r²SCAN+rVV10 run on α-cristobalite SiO2(101) with 4.9 F per nm², etch step (*O)2SiF2 + COF2(g) → (*O)SiF3 + *OCOF (COF2 breaking the Si-O back bond; once the site has reacted with 1 HF), 1.63 nm² cell (remark: charges from the smooth valence density) finished: total Bader charge Q of the gas-derived atoms in the TS structure = -0.25 e, net Bader charge on the atoms originating from the gas, with the products adsorbed = -0.28 e
r²SCAN+rVV10 run on bare m-ZrO₂(-111), etch step PF3(g) → F (on 1 Zr) + PF2 (on 1 O and 2 Zr) (PF3 breaking its P-F bond), 1.33 nm² slab model (remark: charges from the smooth valence density) finished: net Bader charge on the atoms originating from the gas, with the products adsorbed = -0.02 e
r²SCAN+rVV10 run on adsorbate-free MgO(100), etch step Br2(g) → Br (on 1 Mg) + Br (on 1 O) (Br2 breaking its Br-Br bond), 1.41 nm² slab model (remark: charges from the smooth valence density) finished: total Bader charge Q of the gas-derived atoms in the TS structure = -0.67 e
r²SCAN+rVV10 run on amorphous Al₂O₃ with a surface F coverage of 7.2 nm⁻², etch step HF(g) → F (on 1 Al) + H (on 1 O) (HF splitting its H-F bond, starting over Al and O), 1.11 nm² slab model (remark: one patch of a glass that a learned potential made; the surface is metastable, as it has a lower form; charges from the smooth valence density) finished: total Bader charge Q of the gas-derived atoms in the TS structure = -0.08 e
r²SCAN+rVV10 run on adsorbate-free AlN(10-10), etch step *NH + HBr(g) → Br (on 1 Al) + *NH-H (HBr splitting its H-Br bond; once the site has reacted with 1 HBr), 0.93 nm² slab model (remark: charges from the smooth valence density) finished: total Bader charge Q of the gas-derived atoms in the TS structure = -0.12 e, net Bader charge on the atoms originating from the gas, with the products adsorbed = -0.33 e
r²SCAN+rVV10 run on bare bixbyite In2O3(111), etch step CF4(g) → CF3 (on 1 O) + F (on 2 In) (CF4 breaking its C-F bond), 1.78 nm² cell (remark: charges from the smooth valence density) finished: total Bader charge Q of the gas-derived atoms in the TS structure = -0.24 e, net Bader charge on the atoms originating from the gas, with the products adsorbed = -0.27 e
r²SCAN+rVV10 run on NH₂/NH-terminated β-Si₃N₄(0001) (6.0 NH₂/nm², 6.0 NH/nm²), etch step (*N)2Si(OH)2 + H2O(g) → (*N)Si(OH)3 + *NH (H2O breaking the Si-N back bond, with a neighbouring group of the surface as the proton's relay; once the site has reacted with 1 H2O; the site also has a dative bond to *NH2), 1.50 nm² slab model (remark: other bonds change too; charges from the smooth valence density) finished: net Bader charge on the atoms originating from the gas, with the products adsorbed = -0.35 e
r²SCAN+rVV10 run on fluorinated wurtzite ZnO(0001), with 5.6 bridging F per nm², etch step *ZnF + HCl(g) → *ZnF-Cl + H (on 1 F) (HCl splitting its H-Cl bond), site with one O initially coordinated to four Zn (1.94, 2.01, 2.04, 2.05 Å), 1.08 nm² surface cell (remark: the polar slab has an unscreened field; charges from the smooth valence density) finished: net Bader charge on the atoms originating from the gas, with the products adsorbed = 0.11 e
r²SCAN+rVV10 run on clean (11-20) GaN, reaction N2H4(g) → N2H3* + H* (dissociative adsorption; N2H3 goes to the Ga atom and H to the N atom) at two bonded surface atoms (bare Ga and bare N), lateral cell size 1.14 nm² (remark: charges from the smooth valence density) finished: total Bader charge of the atoms that came from the gas (at the transition state) = 0.00 e, total Bader charge of the atoms that came from the gas (with the products adsorbed) = -0.04 e
r²SCAN+rVV10 run on fluorinated β-Ga2O3(010), with 2.9 terminal F and 8.7 bridging F per nm², etch step *GaF3 + HCl(g) → *GaF3-Cl + H (on 1 O) (HCl splitting its H-Cl bond), 1.37 nm² cell (remark: the surface is metastable, as it has a lower form; charges from the smooth valence density) finished: total Bader charge Q of the gas-derived atoms in the TS structure = 0.00 e
r²SCAN+rVV10 run on adsorbate-free In₀.₅Ga₀.₅As(110), etch step HF(g) → F (on 1 In) + H (on 1 As) (HF splitting its H-F bond, starting over In and As), 1.46 nm² slab model (remark: the alloy is an ordered stand-in; charges from the smooth valence density) finished: total Bader charge Q of the gas-derived atoms in the TS structure = -0.50 e, net Bader charge on the atoms originating from the gas, with the products adsorbed = -0.91 e
r²SCAN+rVV10 run on bare a-InGaZnO₄, etch step *ZnCl + HCl(g) → *ZnCl-Cl + H (on 1 O) (HCl splitting its H-Cl bond; once the site has reacted with 1 HCl), at a site with one Zn that starts bonded to O at 1.96, O at 1.97, O at 2.05 and Cl at 2.30 Å, 1.16 nm² cell (remark: one patch of a glass that a learned potential made; the reference surface relaxed to a lower form; charges from the smooth valence density) finished: total Bader charge Q of the gas-derived atoms in the TS structure = -0.08 e, net Bader charge on the atoms originating from the gas, with the products adsorbed = 0.02 e
r²SCAN+rVV10 run on monolayer h-BN, etch step F2(g) → F (near the surface, with no covalent bond to it) + F (on 1 B) (F2 breaking its F-F bond), 1.35 nm² cell (remark: a structure isn't fully relaxed; charges from the smooth valence density) finished: net Bader charge on the atoms originating from the gas, with the products adsorbed = -0.93 e